DFT results

Task: estimate the DFT-PBEsol result for trinickel aluminide [Pm-3m] (L1₂ structure, shear on (111) along [11-2], all other stresses relaxed) (remark: this method missed its lab check; in PBEsol an instability sets in before the peak).
Answer: ideal shear strength (first peak of the true stress) 4.24 GPa and ratio of the ideal strength to the shear modulus 0.064

Task: estimate the DFT-r2SCAN result for indium monoarsenide [F-43m] (relaxed (111)[11-2] shear, constant hydrostatic P = 4 GPa, stress and strain measured from the pressurized state) (remark: not checked against measurements).
Answer: ideal shear strength (first peak of the true stress) 3.07 GPa and engineering shear strain at the peak stress 31.5 %

Task: estimate the HSE06 on r²SCAN geometries result for AlAs [F-43m] (in shear on (001) along [100], other stresses relaxed) (remark: the same calculation in r2SCAN missed its lab check).
Answer: ideal shear strength (estimated at r2SCAN's peak strain) 14.8 GPa

Q: What does DFT-PBEsol give for zinc monosulfide [P6_3mc] (B4 structure, fully relaxed (pure) shear in the (0001)[1-100] system) (remark: the same calculation in r2SCAN missed its lab check)?
A: The ideal shear strength (first peak of the true stress) is 5.45 GPa.

Q: What does DFT-r2SCAN give for nickel [Fm-3m] (sheared along [001] on (110), cell otherwise free to relax) (remark: the same calculation in PBEsol missed its lab check; in PBEsol an instability sets in before the peak)?
A: The ideal shear strength (first peak of the true stress) is 30.8 GPa.

Task: estimate the DFT-PBEsol result for Co [Fm-3m] (in shear on (111) along [-1-12], other stresses relaxed) (remark: this method missed its lab check; the functionals may not fail in the same way; in PBEsol an instability sets in before the peak).
Answer: ideal shear strength (first peak of the true stress) 19.6 GPa and ratio of the ideal strength to the shear modulus 0.216

Q: What does RPBE give for dititanium nitride [P4_2/mnm] (anti-rutile-type structure, in shear on (010) along [001], other stresses relaxed) (remark: the same calculation in r2SCAN missed its lab check)?
A: The ideal shear strength (first peak of the true stress) is 19.4 GPa.

Q: What does DFT-PBEsol give for an ordered substitutional alloy with P occupying 1/16 of the Ge sites in germanium [Fd-3m] (electrically neutral F-43m cell of Ge15P, shear loading along [11-2] on (111), fully relaxed apart from the imposed shear) (remark: not checked against measurements; earlier instabilities weren't tested)?
A: The ideal shear strength (first peak of the true stress) is 3.93 GPa, the engineering shear strain at the peak stress is 25.8 % and the change in the ideal shear strength from the pure host's is -17.0 %.